| Formula | Symmetry | Theory | Direct absorption edge (α = 1 μm⁻¹) [eV] | Calculated excess of the optical onset over the energy gap [eV] | Direct absorption edge (α = 10 μm⁻¹) [eV] | Optical absorption coefficient for vertical transitions at a wavelength of 589 nm [per μm] | Ideal solar conversion efficiency of a 0.5 micron thick PV cell without phonon-assisted absorption [%] |
|---|---|---|---|---|---|---|---|
| Br8 Cd3 Sr1 | R-3m | r2SCAN+rVV10 shifted to the HSE06 gap | 4.10 | 0.14 | 4.98 | 0.00 | 0.0 |
| C10H6Br4Cl2CoN2 | P-4b2 | r2SCAN+rVV10 shifted to the HSE06 gap | 4.42 | 0.39 | 6.04 | 0.00 | 0.0 |
| La2 O3 | R-3 | r2SCAN shifted to the HSE06 gap | 5.50 | 0.55 | 5.65 | 0.00 | 0.0 |
| Gd2 O7 Zr2 | P21/c | r2SCAN shifted to the HSE06 gap | 5.56 | 0.08 | 5.95 | 0.00 | 0.0 |
| Bi3 O6 Sc1 | P21/c | r2SCAN shifted to the HSE06 gap | 3.63 | 0.30 | 4.02 | 0.00 | 0.8 |
| C7H9NO | Pc | r2SCAN+rVV10 shifted to the HSE06 gap | 4.78 | 0.09 | 4.79 | 0.00 | 0.0 |
| CdAlIO6 | P-31c | r2SCAN shifted to the HSE06 gap | 4.41 | 0.50 | 5.17 | 0.00 | 0.0 |
| ordered Rb0.25K0.75TlCl2 | R-3m | r2SCAN+rVV10 shifted to the HSE06 gap | 4.76 | 0.28 | 5.21 | 0.00 | 0.0 |
| Sr2CrTaO6 | I4/m | r2SCAN+U shifted to the HSE06 gap | 4.79 | 0.83 | 5.02 | 0.00 | 0.0 |
| F1 N1 O2 | P21/c | r2SCAN+rVV10 shifted to the HSE06 gap | 6.51 | 0.04 | 7.26 | 0.00 | 0.0 |
| Co1 O6 Pt1 Y2 | P21/c | r2SCAN+U shifted to the HSE06 gap | 3.84 | 0.40 | 4.10 | 0.00 | 0.3 |
| Ca1 Ge1 O5 Ti1 | C2/c | r2SCAN shifted to the HSE06 gap | 4.56 | 0.08 | 4.89 | 0.00 | 0.0 |